DFT results

RhGe on SiGe(110) was studied in r2SCAN with HSE06 band edges, where its Schottky barrier height for electrons equals 0.816 eV and its Schottky barrier height for holes equals 0.218 eV.

Within r2SCAN+rVV10 with HSE06 band edges, cubic ZrO2(111) with a C49 ZrSi2(010) overlayer (remark: this method failed a lab check: a barrier's change between two metals on one substrate) is found to have a Schottky barrier height for electrons of 1.60 eV and a Schottky barrier height for holes of 3.39 eV.